Relaxed structures from a DFT study of the ligand transfer O* + CCl4 → O-CCl3* + Cl*, which hands Cl to a top Y atom (originally bonded to 5 O) on bare bixbyite Y2O3(111)

They can include metastable forms and reference structures, such as a clean host or a free molecule. Learned potentials proposed many of the starting structures, and made any amorphous part.

A slab (CCl4O72Y48), relaxed in r2SCAN+rVV10 with the first 40 atoms held:
125
Lattice="14.9658 0 0 -7.4829 12.9608 0 0 0 25" pbc="T T F"
O -0.028 6.558 6
O -1.793 9.699 6
O 1.81 9.658 6.001
O 3.585 6.307 6.317
O -3.818 6.697 6.316
O 0.222 12.912 6.317
O 9.199 3.11 6.449
O 7.665 6.412 6.45
O 10.955 0.029 6.457
O 5.573 3.434 6.451
O 2.027 3.454 6.459
O 9.457 9.473 6.458
Y -0.003 8.639 6.75
Y 7.278 2.026 6.811
Y 9.565 5.29 6.811
Y 5.596 5.64 6.811
Y -1.866 5.791 6.893
Y 3.394 8.45 6.894
Y -1.538 11.675 6.894
Y 11.103 2.109 7.04
Y 3.754 2.286 7.041
Y 1.62 5.534 7.039
Y 7.582 8.562 7.041
Y -3.504 8.785 7.039
Y 1.873 11.597 7.039
Y 0.318 2.337 7.259
Y -5.621 11.512 7.259
Y 5.294 12.068 7.259
O 1.976 0.774 7.368
O 13.301 1.325 7.368
O 7.161 10.857 7.368
O 5.379 0.816 7.641
O 11.563 4.25 7.64
O 5.496 7.889 7.642
O -0.355 4.382 7.806
O 3.86 10.463 7.806
O -3.515 11.071 7.805
O -1.696 7.598 8.076
O 1.743 7.694 8.076
O -0.058 10.624 8.076
O 7.548 2.289 8.974
O 5.676 5.274 8.979
O 9.207 5.403 8.978
O 10.998 1.899 9.213
O 3.624 2.485 9.215
O 7.819 8.574 9.214
O 0.29 2.112 9.44
O 2.006 5.131 9.361
O -4.05 8.654 9.357
O -5.804 11.65 9.439
O 2.035 12.133 9.355
O 5.505 12.156 9.439
Y 2.135 0.876 9.835
Y 5.579 1.336 9.812
Y 13.135 1.41 9.837
Y 11.011 4.16 9.809
Y 5.85 7.454 9.808
Y 7.17 10.671 9.83
Y -0.002 4.322 10.018
Y 7.479 4.32 10.015
Y -3.744 10.799 10.016
Y 3.733 10.794 10.017
Y 9.102 1.182 10.211
Y 3.947 4.476 10.227
Y 1.828 7.236 10.205
Y 9.383 7.298 10.225
Y -2.141 7.762 10.2
Y 0.307 10.929 10.207
O -0.292 6.531 10.601
O 1.979 9.442 10.612
O -1.692 9.946 10.59
O -2.012 3.508 10.679
O 5.449 9.462 10.674
O -3.444 12.945 10.678
O 7.143 0.067 10.815
O 11.335 6.152 10.822
O 3.963 6.739 10.824
O 5.757 3.235 11.062
O 9.275 3.37 11.053
O 7.405 6.357 11.057
O 13.221 0.937 11.966
O 1.684 1.036 11.964
O 7.526 10.983 11.962
O 0.35 4.257 12.232
O -3.977 10.529 12.23
O 3.632 11.136 12.224
O 9.469 0.761 12.364
O 3.398 4.383 12.396
O 9.581 7.823 12.394
O 0.305 10.745 12.619
O 1.658 7.323 12.692
O -1.983 7.864 12.671
Y -0.322 6.304 12.779
Y 2.185 9.549 12.812
Y -1.864 10.088 12.771
Y 7.395 0.059 13.006
Y -1.625 3.105 12.994
Y 11.207 6.352 12.994
Y 3.853 6.527 12.996
Y 5.607 9.989 12.97
Y -3.982 12.813 12.995
Y 11.532 0.202 13.124
Y 1.861 2.847 13.142
Y 9.015 9.925 13.137
Y 9.359 3 13.219
Y 5.396 3.343 13.227
Y 7.681 6.609 13.222
Y 0 0.006 13.285
O 7.297 2.214 13.614
O -2.031 5.185 13.58
O 9.384 5.205 13.586
O 5.76 5.522 13.589
O 4.023 8.605 13.562
O -1.978 12.126 13.571
O 3.81 1.939 13.722
O 11.371 2.34 13.704
O 7.254 8.688 13.712
O 0.022 2.079 14.039
O -5.7 11.9 14.035
O 5.662 11.929 14.074
Cl 3.683 11.671 15.599
Cl 8.553 0.033 15.869
Cl 1.248 10.071 15.923
C 2.068 11.596 16.409
Cl 2.227 11.64 18.151

A slab (CCl4O72Y48), relaxed in r2SCAN+rVV10 with the first 40 atoms held:
125
Lattice="14.9658 0 0 -7.4829 12.9608 0 0 0 25" pbc="T T F"
O -0.028 6.558 6
O -1.793 9.699 6
O 1.81 9.658 6.001
O 3.585 6.307 6.317
O -3.818 6.697 6.316
O 0.222 12.912 6.317
O 9.199 3.11 6.449
O 7.665 6.412 6.45
O 10.955 0.029 6.457
O 5.573 3.434 6.451
O 2.027 3.454 6.459
O 9.457 9.473 6.458
Y -0.003 8.639 6.75
Y 7.278 2.026 6.811
Y 9.565 5.29 6.811
Y 5.596 5.64 6.811
Y -1.866 5.791 6.893
Y 3.394 8.45 6.894
Y -1.538 11.675 6.894
Y 11.103 2.109 7.04
Y 3.754 2.286 7.041
Y 1.62 5.534 7.039
Y 7.582 8.562 7.041
Y -3.504 8.785 7.039
Y 1.873 11.597 7.039
Y 0.318 2.337 7.259
Y -5.621 11.512 7.259
Y 5.294 12.068 7.259
O 1.976 0.774 7.368
O 13.301 1.325 7.368
O 7.161 10.857 7.368
O 5.379 0.816 7.641
O 11.563 4.25 7.64
O 5.496 7.889 7.642
O -0.355 4.382 7.806
O 3.86 10.463 7.806
O -3.515 11.071 7.805
O -1.696 7.598 8.076
O 1.743 7.694 8.076
O -0.058 10.624 8.076
O 7.547 2.289 8.974
O 5.675 5.274 8.979
O 9.208 5.403 8.978
O 10.998 1.899 9.213
O 3.625 2.485 9.215
O 7.819 8.574 9.214
O 0.29 2.112 9.44
O 2.007 5.131 9.362
O -4.05 8.653 9.358
O -5.804 11.65 9.439
O 2.035 12.133 9.355
O 5.505 12.156 9.439
Y 2.135 0.876 9.835
Y 5.579 1.336 9.812
Y 13.135 1.411 9.837
Y 11.011 4.16 9.809
Y 5.85 7.455 9.809
Y 7.17 10.671 9.83
Y -0.002 4.322 10.018
Y 7.478 4.32 10.015
Y -3.744 10.799 10.016
Y 3.733 10.794 10.017
Y 9.102 1.181 10.211
Y 3.947 4.476 10.228
Y 1.828 7.236 10.206
Y 9.383 7.298 10.226
Y -2.142 7.762 10.2
Y 0.307 10.929 10.206
O -0.292 6.531 10.601
O 1.979 9.442 10.612
O -1.692 9.946 10.589
O -2.012 3.509 10.68
O 5.449 9.462 10.675
O -3.445 12.945 10.678
O 7.143 0.066 10.814
O 11.335 6.152 10.822
O 3.964 6.739 10.824
O 5.757 3.235 11.063
O 9.275 3.37 11.052
O 7.405 6.357 11.057
O 13.222 0.937 11.966
O 1.685 1.037 11.964
O 7.526 10.983 11.962
O 0.35 4.257 12.232
O -3.978 10.528 12.229
O 3.632 11.137 12.225
O 9.469 0.762 12.363
O 3.398 4.384 12.397
O 9.581 7.822 12.395
O 0.304 10.744 12.622
O 1.658 7.323 12.689
O -1.983 7.863 12.671
Y -0.321 6.305 12.779
Y 2.183 9.549 12.81
Y -1.866 10.087 12.769
Y 7.396 0.056 13.007
Y -1.625 3.106 12.994
Y 11.207 6.351 12.995
Y 3.854 6.528 12.997
Y 5.606 9.99 12.973
Y -3.982 12.813 12.995
Y 11.533 0.202 13.125
Y 1.862 2.848 13.142
Y 9.014 9.926 13.137
Y 9.36 2.998 13.218
Y 5.398 3.342 13.229
Y 7.681 6.609 13.223
Y 0 0.007 13.284
O 7.299 2.212 13.618
O -2.03 5.185 13.581
O 9.384 5.204 13.586
O 5.761 5.523 13.59
O 4.021 8.607 13.565
O -1.978 12.126 13.57
O 3.811 1.939 13.721
O 11.372 2.341 13.703
O 7.254 8.687 13.713
O 0.023 2.079 14.039
O -5.699 11.9 14.035
O 5.664 11.931 14.075
Cl 3.683 11.709 15.616
Cl 8.565 0.103 15.843
Cl 1.236 10.139 15.942
C 2.064 11.664 16.415
Cl 2.209 11.734 18.157

A slab (CCl4O72Y48), relaxed in r2SCAN+rVV10 with the first 40 atoms held:
125
Lattice="14.9658 0 0 -7.4829 12.9608 0 0 0 25" pbc="T T F"
O -0.028 6.558 6
O -1.793 9.699 6
O 1.81 9.658 6.001
O 3.585 6.307 6.317
O -3.818 6.697 6.316
O 0.222 12.912 6.317
O 9.199 3.11 6.449
O 7.665 6.412 6.45
O 10.955 0.029 6.457
O 5.573 3.434 6.451
O 2.027 3.454 6.459
O 9.457 9.473 6.458
Y -0.003 8.639 6.75
Y 7.278 2.026 6.811
Y 9.565 5.29 6.811
Y 5.596 5.64 6.811
Y -1.866 5.791 6.893
Y 3.394 8.45 6.894
Y -1.538 11.675 6.894
Y 11.103 2.109 7.04
Y 3.754 2.286 7.041
Y 1.62 5.534 7.039
Y 7.582 8.562 7.041
Y -3.504 8.785 7.039
Y 1.873 11.597 7.039
Y 0.318 2.337 7.259
Y -5.621 11.512 7.259
Y 5.294 12.068 7.259
O 1.976 0.774 7.368
O 13.301 1.325 7.368
O 7.161 10.857 7.368
O 5.379 0.816 7.641
O 11.563 4.25 7.64
O 5.496 7.889 7.642
O -0.355 4.382 7.806
O 3.86 10.463 7.806
O -3.515 11.071 7.805
O -1.696 7.598 8.076
O 1.743 7.694 8.076
O -0.058 10.624 8.076
O 7.568 2.27 8.983
O 5.67 5.274 8.97
O 9.206 5.398 8.971
O 11.002 1.912 9.22
O 3.63 2.477 9.214
O 7.818 8.566 9.207
O -4.06 8.647 9.348
O 1.997 5.135 9.358
O -5.805 11.653 9.431
O 2.046 12.142 9.371
O 0.268 2.102 9.455
O 5.514 12.159 9.451
Y 2.14 0.876 9.827
Y 5.608 1.316 9.835
Y 11.005 4.168 9.801
Y 5.845 7.449 9.804
Y 7.175 10.662 9.817
Y 13.1 1.392 9.892
Y 0.002 4.327 9.998
Y 7.469 4.316 9.994
Y -3.752 10.793 10.01
Y 3.731 10.783 10.015
Y 3.94 4.474 10.209
Y 1.828 7.26 10.216
Y 9.375 7.295 10.217
Y -2.149 7.763 10.189
Y 0.305 10.927 10.215
Y 9.129 1.184 10.261
O -0.293 6.53 10.606
O 1.997 9.451 10.631
O -1.717 9.937 10.562
O -2.008 3.512 10.687
O 5.458 9.454 10.657
O -3.437 12.939 10.677
O 11.327 6.152 10.812
O 3.955 6.733 10.818
O 7.209 0.079 10.89
O 5.743 3.242 11.036
O 7.401 6.35 11.047
O 9.262 3.399 11.067
O 7.561 10.967 11.937
O 1.678 1.032 11.952
O 13.024 1.012 12.094
O 0.335 4.24 12.238
O -3.979 10.533 12.228
O 3.664 11.13 12.212
O 9.595 0.915 12.445
O 3.376 4.368 12.377
O 9.579 7.821 12.381
O 0.246 10.677 12.508
O 1.64 7.331 12.704
O -1.997 7.851 12.672
Y -0.333 6.325 12.775
Y -1.869 10.08 12.753
Y -1.51 3.127 12.936
Y 2.177 9.594 12.881
Y 11.191 6.36 12.98
Y 3.828 6.526 12.99
Y 5.638 9.937 12.954
Y -3.96 12.804 12.991
Y 1.88 2.826 13.143
Y 9.028 9.923 13.142
Y 0.02 12.923 13.121
Y 9.186 3.022 13.227
Y 5.361 3.339 13.197
Y 7.668 6.603 13.214
Y 4.003 12.921 13.339
Y 7.48 12.935 13.276
O 7.242 2.205 13.513
O -2.061 5.145 13.513
O 4.023 8.589 13.533
O 9.372 5.199 13.576
O 5.749 5.512 13.565
O -1.941 12.127 13.559
O 3.799 1.928 13.726
O 7.279 8.668 13.714
O 0.029 2.069 14.029
O 5.741 11.833 14.016
O -5.694 11.908 14.025
O 11.392 2.459 14.253
Cl 1.923 11.683 14.909
C 11.327 2.44 15.541
Cl 9.522 2.46 16.088
Cl 12.023 0.901 16.218
Cl 12.119 3.811 16.381

A slab (CCl4O72Y48), relaxed in r2SCAN+rVV10 with the first 40 atoms held:
125
Lattice="14.9658 0 0 -7.4829 12.9608 0 0 0 25" pbc="T T F"
O -0.028 6.558 6
O -1.793 9.699 6
O 1.81 9.658 6.001
O 3.585 6.307 6.317
O -3.818 6.697 6.316
O 0.222 12.912 6.317
O 9.199 3.11 6.449
O 7.665 6.412 6.45
O 10.955 0.029 6.457
O 5.573 3.434 6.451
O 2.027 3.454 6.459
O 9.457 9.473 6.458
Y -0.003 8.639 6.75
Y 7.278 2.026 6.811
Y 9.565 5.29 6.811
Y 5.596 5.64 6.811
Y -1.866 5.791 6.893
Y 3.394 8.45 6.894
Y -1.538 11.675 6.894
Y 11.103 2.109 7.04
Y 3.754 2.286 7.041
Y 1.62 5.534 7.039
Y 7.582 8.562 7.041
Y -3.504 8.785 7.039
Y 1.873 11.597 7.039
Y 0.318 2.337 7.259
Y -5.621 11.512 7.259
Y 5.294 12.068 7.259
O 1.976 0.774 7.368
O 13.301 1.325 7.368
O 7.161 10.857 7.368
O 5.379 0.816 7.641
O 11.563 4.25 7.64
O 5.496 7.889 7.642
O -0.355 4.382 7.806
O 3.86 10.463 7.806
O -3.515 11.071 7.805
O -1.696 7.598 8.076
O 1.743 7.694 8.076
O -0.058 10.624 8.076
O 7.553 2.278 8.98
O 5.677 5.273 8.979
O 9.203 5.395 8.977
O 10.993 1.896 9.216
O 3.626 2.485 9.213
O 7.815 8.575 9.213
O 0.289 2.11 9.439
O 2.008 5.127 9.358
O -4.05 8.655 9.355
O -5.803 11.651 9.44
O 2.031 12.134 9.362
O 5.504 12.157 9.441
Y 2.135 0.876 9.832
Y 5.577 1.34 9.809
Y 13.132 1.413 9.836
Y 11.009 4.162 9.811
Y 5.85 7.457 9.809
Y 7.172 10.668 9.841
Y -0.003 4.319 10.017
Y 7.479 4.318 10.017
Y -3.739 10.798 10.015
Y 3.739 10.799 10.02
Y 9.106 1.178 10.23
Y 3.948 4.477 10.225
Y 1.826 7.226 10.199
Y 9.383 7.297 10.218
Y -2.143 7.759 10.203
Y 0.301 10.926 10.204
O -0.289 6.522 10.589
O 1.972 9.442 10.601
O -1.688 9.951 10.593
O -2.014 3.512 10.683
O 5.444 9.462 10.684
O -3.439 12.948 10.679
O 7.134 0.062 10.831
O 11.329 6.15 10.819
O 3.963 6.74 10.822
O 5.752 3.237 11.058
O 9.277 3.359 11.058
O 7.402 6.355 11.056
O 13.212 0.95 11.964
O 1.688 1.044 11.957
O 7.53 10.969 11.969
O 0.34 4.258 12.234
O -3.972 10.537 12.222
O 3.621 11.136 12.234
O 9.454 0.742 12.405
O 3.394 4.389 12.396
O 9.569 7.826 12.374
O -1.972 7.853 12.611
O 1.657 7.315 12.672
O 0.307 10.737 12.674
Y -0.323 6.306 12.77
Y 2.182 9.533 12.779
Y -1.876 10.067 12.786
Y 7.371 0.069 13.002
Y -1.631 3.111 13.002
Y 11.198 6.371 13.004
Y 3.856 6.531 12.994
Y 5.609 10.005 13.003
Y -3.986 12.818 12.989
Y 11.563 0.19 13.144
Y 1.857 2.848 13.141
Y 9.038 9.924 13.147
Y 9.357 2.998 13.225
Y 5.393 3.352 13.224
Y 7.686 6.613 13.221
Y 14.962 0 13.281
O 7.287 2.22 13.59
O -2.032 5.2 13.617
O 9.381 5.205 13.577
O 5.762 5.531 13.587
O 4.007 8.61 13.579
O -1.988 12.107 13.634
O 3.811 1.941 13.718
O 11.37 2.336 13.72
O 7.264 8.69 13.762
O 0.017 2.083 14.035
O -5.692 11.916 14.027
O 5.664 11.944 14.041
Cl -3.007 10.144 15.62
Cl -2.952 7.218 15.825
Cl 9.473 8.636 15.835
C -3.78 8.708 16.375
Cl -3.7 8.835 18.12

A slab (CCl4O72Y48), relaxed in r2SCAN+rVV10 with the first 40 atoms held:
125
Lattice="14.9658 0 0 -7.4829 12.9608 0 0 0 25" pbc="T T F"
O -0.028 6.558 6
O -1.793 9.699 6
O 1.81 9.658 6.001
O 3.585 6.307 6.317
O -3.818 6.697 6.316
O 0.222 12.912 6.317
O 9.199 3.11 6.449
O 7.665 6.412 6.45
O 10.955 0.029 6.457
O 5.573 3.434 6.451
O 2.027 3.454 6.459
O 9.457 9.473 6.458
Y -0.003 8.639 6.75
Y 7.278 2.026 6.811
Y 9.565 5.29 6.811
Y 5.596 5.64 6.811
Y -1.866 5.791 6.893
Y 3.394 8.45 6.894
Y -1.538 11.675 6.894
Y 11.103 2.109 7.04
Y 3.754 2.286 7.041
Y 1.62 5.534 7.039
Y 7.582 8.562 7.041
Y -3.504 8.785 7.039
Y 1.873 11.597 7.039
Y 0.318 2.337 7.259
Y -5.621 11.512 7.259
Y 5.294 12.068 7.259
O 1.976 0.774 7.368
O 13.301 1.325 7.368
O 7.161 10.857 7.368
O 5.379 0.816 7.641
O 11.563 4.25 7.64
O 5.496 7.889 7.642
O -0.355 4.382 7.806
O 3.86 10.463 7.806
O -3.515 11.071 7.805
O -1.696 7.598 8.076
O 1.743 7.694 8.076
O -0.058 10.624 8.076
O 7.552 2.282 8.977
O 5.678 5.274 8.978
O 9.207 5.4 8.978
O 10.996 1.897 9.215
O 3.626 2.485 9.214
O 7.818 8.573 9.214
O 0.291 2.112 9.44
O 2.007 5.132 9.36
O -4.054 8.65 9.355
O -5.806 11.652 9.437
O 2.033 12.133 9.36
O 5.505 12.157 9.439
Y 2.138 0.877 9.832
Y 5.581 1.336 9.813
Y 13.135 1.411 9.837
Y 11.011 4.158 9.809
Y 5.851 7.455 9.808
Y 7.17 10.67 9.829
Y -0.001 4.323 10.018
Y 7.479 4.317 10.016
Y -3.749 10.797 10.012
Y 3.735 10.798 10.019
Y 9.105 1.178 10.224
Y 3.948 4.478 10.225
Y 1.828 7.236 10.206
Y 9.382 7.296 10.226
Y -2.144 7.758 10.198
Y 0.302 10.926 10.207
O -0.292 6.532 10.6
O 1.983 9.445 10.611
O -1.7 9.943 10.581
O -2.011 3.509 10.678
O 5.448 9.463 10.677
O -3.441 12.943 10.676
O 7.145 0.066 10.83
O 11.332 6.149 10.821
O 3.965 6.741 10.823
O 5.753 3.238 11.055
O 9.278 3.364 11.056
O 7.406 6.355 11.057
O 13.223 0.938 11.965
O 1.695 1.043 11.96
O 7.535 10.978 11.958
O 0.352 4.26 12.231
O -3.983 10.529 12.223
O 3.635 11.139 12.236
O 9.471 0.749 12.388
O 3.399 4.389 12.394
O 9.582 7.82 12.397
O 0.28 10.712 12.606
O 1.661 7.324 12.682
O -1.988 7.859 12.665
Y -0.321 6.307 12.779
Y 2.186 9.548 12.806
Y -1.881 10.079 12.762
Y 7.393 0.066 13.019
Y -1.621 3.106 12.993
Y 11.207 6.347 12.994
Y 3.856 6.531 12.995
Y 5.611 9.99 12.977
Y -3.976 12.815 12.993
Y 11.548 0.198 13.14
Y 1.866 2.852 13.141
Y 9.016 9.925 13.139
Y 9.362 2.997 13.223
Y 5.398 3.348 13.222
Y 7.683 6.608 13.223
Y 0.015 0.01 13.273
O 7.294 2.221 13.583
O -2.028 5.185 13.58
O 9.384 5.202 13.59
O 5.761 5.527 13.589
O 4.017 8.611 13.573
O -1.976 12.117 13.578
O 3.815 1.941 13.719
O 11.377 2.34 13.704
O 7.255 8.686 13.714
O 0.029 2.081 14.036
O -5.69 11.901 14.031
O 5.702 11.931 14.064
Cl 1.068 11.248 15.328
Cl 3.861 11.893 15.752
C 2.249 11.937 16.557
Cl 9.242 0.63 16.901
Cl 2.227 10.945 18

A slab (CCl4O72Y48), relaxed in r2SCAN+rVV10 with the first 40 atoms held:
125
Lattice="14.9658 0 0 -7.4829 12.9608 0 0 0 25" pbc="T T F"
O -0.028 6.558 6
O -1.793 9.699 6
O 1.81 9.658 6.001
O 3.585 6.307 6.317
O -3.818 6.697 6.316
O 0.222 12.912 6.317
O 9.199 3.11 6.449
O 7.665 6.412 6.45
O 10.955 0.029 6.457
O 5.573 3.434 6.451
O 2.027 3.454 6.459
O 9.457 9.473 6.458
Y -0.003 8.639 6.75
Y 7.278 2.026 6.811
Y 9.565 5.29 6.811
Y 5.596 5.64 6.811
Y -1.866 5.791 6.893
Y 3.394 8.45 6.894
Y -1.538 11.675 6.894
Y 11.103 2.109 7.04
Y 3.754 2.286 7.041
Y 1.62 5.534 7.039
Y 7.582 8.562 7.041
Y -3.504 8.785 7.039
Y 1.873 11.597 7.039
Y 0.318 2.337 7.259
Y -5.621 11.512 7.259
Y 5.294 12.068 7.259
O 1.976 0.774 7.368
O 13.301 1.325 7.368
O 7.161 10.857 7.368
O 5.379 0.816 7.641
O 11.563 4.25 7.64
O 5.496 7.889 7.642
O -0.355 4.382 7.806
O 3.86 10.463 7.806
O -3.515 11.071 7.805
O -1.696 7.598 8.076
O 1.743 7.694 8.076
O -0.058 10.624 8.076
O 7.548 2.289 8.974
O 5.675 5.274 8.979
O 9.207 5.403 8.978
O 10.998 1.899 9.213
O 3.624 2.485 9.215
O 7.819 8.574 9.214
O 0.29 2.112 9.44
O 2.007 5.131 9.361
O -4.05 8.653 9.357
O -5.804 11.65 9.439
O 2.035 12.133 9.355
O 5.504 12.156 9.439
Y 2.135 0.876 9.835
Y 5.579 1.336 9.812
Y 13.135 1.411 9.837
Y 11.011 4.16 9.809
Y 5.85 7.454 9.809
Y 7.17 10.671 9.83
Y -0.001 4.322 10.018
Y 7.478 4.32 10.014
Y -3.744 10.799 10.016
Y 3.733 10.794 10.017
Y 9.102 1.182 10.211
Y 3.947 4.476 10.227
Y 1.828 7.236 10.206
Y 9.383 7.298 10.225
Y -2.141 7.762 10.2
Y 0.307 10.929 10.207
O -0.292 6.531 10.6
O 1.979 9.442 10.612
O -1.692 9.946 10.59
O -2.012 3.508 10.679
O 5.449 9.462 10.675
O -3.444 12.945 10.679
O 7.143 0.067 10.815
O 11.335 6.152 10.822
O 3.964 6.739 10.824
O 5.757 3.235 11.062
O 9.275 3.369 11.052
O 7.405 6.357 11.056
O 13.222 0.937 11.966
O 1.685 1.036 11.964
O 7.526 10.983 11.962
O 0.35 4.256 12.231
O -3.977 10.529 12.229
O 3.632 11.137 12.224
O 9.468 0.761 12.363
O 3.397 4.384 12.397
O 9.582 7.822 12.395
O 0.305 10.745 12.62
O 1.657 7.324 12.69
O -1.982 7.864 12.67
Y -0.322 6.304 12.778
Y 2.184 9.549 12.811
Y -1.865 10.087 12.77
Y 7.395 0.058 13.006
Y -1.624 3.105 12.993
Y 11.207 6.352 12.994
Y 3.854 6.528 12.997
Y 5.606 9.989 12.972
Y -3.982 12.813 12.996
Y 11.533 0.202 13.123
Y 1.861 2.847 13.142
Y 9.015 9.925 13.136
Y 9.36 2.999 13.218
Y 5.397 3.343 13.227
Y 7.681 6.609 13.222
Y 0.001 0.006 13.284
O 7.298 2.214 13.615
O -2.031 5.184 13.58
O 9.384 5.205 13.586
O 5.761 5.523 13.589
O 4.021 8.606 13.565
O -1.977 12.125 13.572
O 3.81 1.939 13.721
O 11.372 2.341 13.702
O 7.255 8.687 13.712
O 0.023 2.079 14.04
O -5.7 11.899 14.035
O 5.663 11.93 14.074
Cl 3.682 11.69 15.607
Cl 8.561 0.068 15.863
Cl 1.239 10.107 15.932
C 2.066 11.629 16.414
Cl 2.223 11.681 18.155

A slab (CCl4O72Y48), relaxed in r2SCAN+rVV10 with the first 40 atoms held:
125
Lattice="14.9658 0 0 -7.4829 12.9608 0 0 0 25" pbc="T T F"
O -0.028 6.558 6
O -1.793 9.699 6
O 1.81 9.658 6.001
O 3.585 6.307 6.317
O -3.818 6.697 6.316
O 0.222 12.912 6.317
O 9.199 3.11 6.449
O 7.665 6.412 6.45
O 10.955 0.029 6.457
O 5.573 3.434 6.451
O 2.027 3.454 6.459
O 9.457 9.473 6.458
Y -0.003 8.639 6.75
Y 7.278 2.026 6.811
Y 9.565 5.29 6.811
Y 5.596 5.64 6.811
Y -1.866 5.791 6.893
Y 3.394 8.45 6.894
Y -1.538 11.675 6.894
Y 11.103 2.109 7.04
Y 3.754 2.286 7.041
Y 1.62 5.534 7.039
Y 7.582 8.562 7.041
Y -3.504 8.785 7.039
Y 1.873 11.597 7.039
Y 0.318 2.337 7.259
Y -5.621 11.512 7.259
Y 5.294 12.068 7.259
O 1.976 0.774 7.368
O 13.301 1.325 7.368
O 7.161 10.857 7.368
O 5.379 0.816 7.641
O 11.563 4.25 7.64
O 5.496 7.889 7.642
O -0.355 4.382 7.806
O 3.86 10.463 7.806
O -3.515 11.071 7.805
O -1.696 7.598 8.076
O 1.743 7.694 8.076
O -0.058 10.624 8.076
O 7.568 2.27 8.983
O 5.67 5.274 8.97
O 9.206 5.398 8.971
O 11.002 1.912 9.22
O 3.63 2.477 9.214
O 7.818 8.566 9.207
O -4.06 8.647 9.348
O 1.997 5.135 9.358
O -5.805 11.653 9.431
O 2.046 12.142 9.371
O 0.268 2.102 9.455
O 5.514 12.159 9.451
Y 2.14 0.876 9.827
Y 5.608 1.317 9.835
Y 11.005 4.168 9.801
Y 5.845 7.449 9.804
Y 7.175 10.662 9.817
Y 13.1 1.392 9.892
Y 0.002 4.327 9.998
Y 7.469 4.316 9.994
Y -3.752 10.793 10.01
Y 3.731 10.783 10.015
Y 3.94 4.474 10.209
Y 1.828 7.26 10.216
Y 9.375 7.295 10.217
Y -2.149 7.763 10.189
Y 0.305 10.928 10.215
Y 9.129 1.184 10.261
O -0.293 6.53 10.605
O 1.996 9.451 10.631
O -1.717 9.937 10.562
O -2.008 3.512 10.687
O 5.458 9.454 10.657
O -3.437 12.939 10.677
O 11.327 6.152 10.812
O 3.955 6.733 10.818
O 7.209 0.079 10.89
O 5.743 3.242 11.036
O 7.401 6.35 11.047
O 9.263 3.399 11.067
O 7.561 10.968 11.937
O 1.678 1.032 11.952
O 13.024 1.011 12.094
O 0.335 4.24 12.238
O -3.979 10.533 12.228
O 3.664 11.131 12.212
O 9.595 0.914 12.445
O 3.376 4.368 12.377
O 9.579 7.821 12.381
O 0.246 10.677 12.508
O 1.64 7.331 12.704
O -1.996 7.851 12.672
Y -0.334 6.325 12.775
Y -1.869 10.081 12.753
Y -1.51 3.127 12.936
Y 2.177 9.593 12.881
Y 11.191 6.36 12.979
Y 3.829 6.526 12.99
Y 5.638 9.937 12.954
Y -3.96 12.804 12.991
Y 1.879 2.826 13.143
Y 9.028 9.923 13.142
Y 0.02 12.923 13.121
Y 9.187 3.022 13.227
Y 5.361 3.339 13.197
Y 7.668 6.604 13.214
Y 4.003 12.921 13.339
Y 7.48 12.935 13.276
O 7.242 2.205 13.512
O -2.061 5.145 13.513
O 4.024 8.589 13.533
O 9.372 5.199 13.577
O 5.749 5.512 13.564
O -1.941 12.127 13.559
O 3.799 1.928 13.726
O 7.279 8.668 13.714
O 0.029 2.069 14.029
O 5.741 11.833 14.016
O -5.694 11.908 14.025
O 11.392 2.459 14.253
Cl 1.923 11.683 14.909
C 11.327 2.44 15.541
Cl 9.523 2.46 16.088
Cl 12.023 0.901 16.218
Cl 12.118 3.812 16.38
